Sb4S3Te3(010) [C2/m, #12], 8.2-Å-thick slab / DFT-PBEsol (remark: doubtful: it includes the strain energy of another functional's geometry) / surface formation energy 0.46 J m⁻²
AlGaNP(11-20) [P3m1, #156], 8.6-Å-thick slab / DFT-PBEsol / surface formation energy 0.39 J m⁻²
NiPd2Co(110) [Pmm2, #25], 8.5-Å-thick slab / DFT-PBEsol / surface formation energy 1.84 J m⁻²
fcc La(001), 7.7-Å-thick slab / PET-OMat-S (machine-learned potential) / surface formation energy 0.58 J m⁻²
zinc-blende GaP [F-43m], (110) surface, 11.6 Å film / DFT-PBEsol / surface formation energy 0.88 J m⁻²; vs experiment: surface energy = 1.9 J/m² (zinc-blende, (110) face)
Mn2CsP2(101) [I4/mmm, #139], 11.1-Å-thick slab / DFT-PBEsol (remark: doubtful: it includes the strain energy of another functional's geometry) / surface formation energy 0.93 J m⁻²
TiHfSi4(010) [Amm2, #38], 3.6-Å-thick slab / SevenNet-l3i5 (machine-learned potential) / surface formation energy 1.99 J m⁻²
antifluorite Be2B(110), 9.7-Å-thick slab / DFT-PBE / surface formation energy 2.12 J m⁻²
NiPtCoMn(110) [Pmm2, #25], 6.4-Å-thick slab / DFT-PBEsol / surface formation energy 2.08 J m⁻²
TaC(11-20) [P6_3/mmc, #194], 5.6-Å-thick slab / DFT-PBE / surface formation energy 2.36 J m⁻²; vs experiment: TaC (phase not stated): mean surface energy = 1.29 J/m² (1373 K)
AgYTe2(100) [P-42_1m, #113], 10.4-Å-thick slab / PET-OMAD-S (machine-learned potential) / surface formation energy 0.49 J m⁻²
ZnMgO2(11-20) [P3m1, #156], 9.8-Å-thick slab / SCAN (remark: doubtful: it includes the strain energy of another functional's geometry) / surface formation energy 1.38 J m⁻²
L12 TiZn3 [Pm-3m], (111) surface, 13.4 Å film / DFT-PBEsol / surface formation energy 1.62 J m⁻²
AlRu2Nb(110) [Fm-3m, #225], 4.3-Å-thick slab / DFT-PBEsol / surface formation energy 2.66 J m⁻²
B2AsSb(11-20) [P3m1, #156], 5.3-Å-thick slab / DFT-PBE / surface formation energy 1.04 J m⁻²
InI(010) [Cmcm, #63], 12.5-Å-thick slab / DFT (LDA) (remark: doubtful: it includes the strain energy of another functional's geometry) / surface formation energy 0.23 J m⁻²